Relaxed structures from a DFT study of the reaction SiH2Cl* → SiHCl* + H* (decomposition of an adsorbed fragment; the group's H moves to a surface Si atom that is three or more bonds from its site, and its Si atom bonds to a surface Si atom that is two bonds from its site) at the two atoms of one dimer (Si-SiH2Cl and Si-Cl) on otherwise clean Si(001)-2×1, strained by −1.5% in its plane

They can include metastable forms and reference structures, such as a clean host or a free molecule. Learned potentials proposed many of the starting structures, and made any amorphous part.

A slab (Cl2H34Si113), relaxed in r2SCAN+rVV10 with the first 64 atoms held:
149
Lattice="15.1441 0 0 0 15.1441 0 0 0 25" pbc="T T F"
H 1.893 0.771 6
H 5.679 0.771 6
H 9.465 0.771 6
H 13.251 0.771 6
H 1.893 3.015 6
H 5.679 3.015 6
H 9.465 3.015 6
H 13.251 3.015 6
H 1.893 4.557 6
H 5.679 4.557 6
H 9.465 4.557 6
H 13.251 4.557 6
H 1.893 6.801 6
H 5.679 6.801 6
H 9.465 6.801 6
H 13.251 6.801 6
H 1.893 8.343 6
H 5.679 8.343 6
H 9.465 8.343 6
H 13.251 8.343 6
H 1.893 10.587 6
H 5.679 10.587 6
H 9.465 10.587 6
H 13.251 10.587 6
H 1.893 12.129 6
H 5.679 12.129 6
H 9.465 12.129 6
H 13.251 12.129 6
H 1.893 14.373 6
H 5.679 14.373 6
H 9.465 14.373 6
H 13.251 14.373 6
Si 1.893 1.893 6.98
Si 5.679 1.893 6.98
Si 9.465 1.893 6.98
Si 13.251 1.893 6.98
Si 1.893 5.679 6.98
Si 5.679 5.679 6.98
Si 9.465 5.679 6.98
Si 13.251 5.679 6.98
Si 1.893 9.465 6.98
Si 5.679 9.465 6.98
Si 9.465 9.465 6.98
Si 13.251 9.465 6.98
Si 1.893 13.251 6.98
Si 5.679 13.251 6.98
Si 9.465 13.251 6.98
Si 13.251 13.251 6.98
Si 0 1.893 8.354
Si 3.786 1.893 8.354
Si 7.572 1.893 8.354
Si 11.358 1.893 8.354
Si 0 5.679 8.354
Si 3.786 5.679 8.354
Si 7.572 5.679 8.354
Si 11.358 5.679 8.354
Si 0 9.465 8.354
Si 3.786 9.465 8.354
Si 7.572 9.465 8.354
Si 11.358 9.465 8.354
Si 0 13.251 8.354
Si 3.786 13.251 8.354
Si 7.572 13.251 8.354
Si 11.358 13.251 8.354
Si 15.076 0.002 9.724
Si 3.847 3.788 9.732
Si 7.554 3.788 9.736
Si 11.395 3.793 9.748
Si 15.115 3.786 9.73
Si 3.802 7.565 9.719
Si 7.517 7.57 9.72
Si 11.402 7.558 9.707
Si 15.095 7.568 9.72
Si 3.841 11.366 9.716
Si 7.548 11.362 9.716
Si 11.434 11.369 9.709
Si 15.135 11.362 9.721
Si 3.812 15.141 9.736
Si 7.513 15.14 9.74
Si 11.351 15.138 9.743
Si 1.862 0.006 10.998
Si 1.913 3.79 11.003
Si 9.467 7.535 10.962
Si 1.873 7.575 11.004
Si 1.922 11.364 11.004
Si 9.501 11.39 10.96
Si 9.466 3.805 11.057
Si 9.42 15.114 11.06
Si 13.213 0.007 11.19
Si 5.71 3.787 11.208
Si 13.266 3.789 11.205
Si 5.65 7.559 11.175
Si 13.241 7.555 11.18
Si 5.693 11.38 11.175
Si 13.288 11.365 11.178
Si 5.66 15.132 11.222
Si 9.564 9.463 12.194
Si 1.886 1.897 12.347
Si 1.917 9.47 12.349
Si 1.88 13.261 12.345
Si 9.449 1.888 12.379
Si 1.885 5.682 12.35
Si 9.447 5.717 12.41
Si 9.393 13.2 12.411
Si 5.655 9.47 12.541
Si 5.675 1.893 12.632
Si 13.239 1.892 12.625
Si 5.671 5.687 12.631
Si 13.239 5.679 12.629
Si 13.305 9.461 12.566
Si 13.249 13.255 12.6
Si 5.689 13.236 12.658
Si 7.746 9.466 13.576
Si 11.297 9.47 13.764
Si 0.091 1.785 13.892
Si 7.657 1.779 13.928
Si 3.677 2.01 13.896
Si 11.251 2.001 13.919
Si 3.677 5.57 13.893
Si 11.238 5.616 13.908
Si 0.092 5.8 13.897
Si 0.116 9.347 13.88
Si 3.711 9.586 13.894
Si 3.672 13.145 13.888
Si 11.251 13.194 13.868
Si 0.084 13.377 13.888
Si 7.63 5.775 13.976
Si 7.653 13.234 14.018
Si 2.785 0.004 14.636
Si 0.982 3.792 14.633
Si 2.809 7.585 14.633
Si 0.974 11.366 14.609
Si 10.32 0.015 14.667
Si 8.582 3.771 14.692
Si 10.698 7.604 15.02
Si 8.309 7.772 15.085
Si 8.239 11.163 15.102
Si 10.636 11.282 15.082
Si 0.569 0.006 15.395
Si 3.196 3.791 15.395
Si 10.797 3.805 15.383
Si 0.592 7.58 15.396
Si 3.178 11.367 15.375
Si 8.119 15.117 15.4
H 11.228 11.258 16.45
Si 7.692 9.434 16.703
Cl 11.474 7.716 16.95
Cl 5.659 9.312 17.086
H 8.355 9.444 18.035

A slab (Cl2H34Si113), relaxed in r2SCAN+rVV10 with the first 64 atoms held:
149
Lattice="15.1441 0 0 0 15.1441 0 0 0 25" pbc="T T F"
H 1.893 0.771 6
H 5.679 0.771 6
H 9.465 0.771 6
H 13.251 0.771 6
H 1.893 3.015 6
H 5.679 3.015 6
H 9.465 3.015 6
H 13.251 3.015 6
H 1.893 4.557 6
H 5.679 4.557 6
H 9.465 4.557 6
H 13.251 4.557 6
H 1.893 6.801 6
H 5.679 6.801 6
H 9.465 6.801 6
H 13.251 6.801 6
H 1.893 8.343 6
H 5.679 8.343 6
H 9.465 8.343 6
H 13.251 8.343 6
H 1.893 10.587 6
H 5.679 10.587 6
H 9.465 10.587 6
H 13.251 10.587 6
H 1.893 12.129 6
H 5.679 12.129 6
H 9.465 12.129 6
H 13.251 12.129 6
H 1.893 14.373 6
H 5.679 14.373 6
H 9.465 14.373 6
H 13.251 14.373 6
Si 1.893 1.893 6.98
Si 5.679 1.893 6.98
Si 9.465 1.893 6.98
Si 13.251 1.893 6.98
Si 1.893 5.679 6.98
Si 5.679 5.679 6.98
Si 9.465 5.679 6.98
Si 13.251 5.679 6.98
Si 1.893 9.465 6.98
Si 5.679 9.465 6.98
Si 9.465 9.465 6.98
Si 13.251 9.465 6.98
Si 1.893 13.251 6.98
Si 5.679 13.251 6.98
Si 9.465 13.251 6.98
Si 13.251 13.251 6.98
Si 0 1.893 8.354
Si 3.786 1.893 8.354
Si 7.572 1.893 8.354
Si 11.358 1.893 8.354
Si 0 5.679 8.354
Si 3.786 5.679 8.354
Si 7.572 5.679 8.354
Si 11.358 5.679 8.354
Si 0 9.465 8.354
Si 3.786 9.465 8.354
Si 7.572 9.465 8.354
Si 11.358 9.465 8.354
Si 0 13.251 8.354
Si 3.786 13.251 8.354
Si 7.572 13.251 8.354
Si 11.358 13.251 8.354
Si 15.078 0.001 9.726
Si 3.846 3.787 9.731
Si 7.554 3.788 9.735
Si 11.395 3.793 9.747
Si 15.113 3.786 9.73
Si 3.801 7.566 9.718
Si 7.519 7.57 9.719
Si 11.402 7.559 9.708
Si 15.093 7.568 9.721
Si 3.841 11.366 9.714
Si 7.55 11.361 9.716
Si 11.434 11.369 9.71
Si 15.134 11.361 9.722
Si 3.811 15.141 9.736
Si 7.514 15.141 9.739
Si 11.355 15.138 9.742
Si 1.864 0.003 11.002
Si 1.911 3.788 11.001
Si 9.467 7.538 10.965
Si 1.872 7.573 11.005
Si 1.923 11.361 11.003
Si 9.502 11.388 10.964
Si 9.467 3.807 11.055
Si 9.424 15.119 11.056
Si 13.216 0.006 11.193
Si 5.708 3.785 11.205
Si 13.264 3.791 11.207
Si 5.649 7.557 11.171
Si 13.241 7.558 11.184
Si 5.692 11.382 11.17
Si 13.288 11.364 11.181
Si 5.66 15.135 11.218
Si 9.571 9.463 12.205
Si 1.885 1.896 12.348
Si 1.881 5.679 12.349
Si 1.918 9.468 12.349
Si 1.885 13.255 12.348
Si 9.451 1.891 12.378
Si 9.445 5.718 12.407
Si 9.399 13.207 12.405
Si 5.655 9.47 12.533
Si 5.675 1.894 12.63
Si 13.238 1.893 12.626
Si 5.666 5.686 12.625
Si 13.232 5.682 12.633
Si 13.305 9.462 12.575
Si 13.254 13.253 12.605
Si 5.688 13.238 12.651
Si 7.741 9.471 13.572
Si 11.297 9.469 13.779
Si 0.09 1.783 13.893
Si 7.658 1.784 13.925
Si 3.677 2.007 13.894
Si 11.25 2.006 13.92
Si 3.675 5.562 13.889
Si 11.229 5.625 13.914
Si 0.088 5.796 13.897
Si 0.121 9.35 13.885
Si 3.717 9.58 13.892
Si 3.679 13.137 13.891
Si 11.253 13.198 13.868
Si 0.092 13.365 13.894
Si 7.623 5.78 13.967
Si 7.653 13.247 14
Si 0.98 3.789 14.636
Si 2.809 7.578 14.625
Si 0.993 11.36 14.629
Si 2.787 15.142 14.632
Si 10.321 0.019 14.666
Si 8.58 3.779 14.69
Si 10.681 7.607 15.038
Si 8.291 7.77 15.091
Si 8.245 11.19 15.082
Si 10.634 11.29 15.087
Si 0.573 0.002 15.393
Si 3.195 3.786 15.396
Si 10.793 3.81 15.385
Si 0.596 7.576 15.391
Si 3.208 11.358 15.391
Si 8.119 15.12 15.395
H 5.959 9.439 16.372
Si 7.443 9.47 16.539
H 11.214 11.27 16.459
Cl 11.459 7.707 16.963
Cl 7.843 9.473 18.561
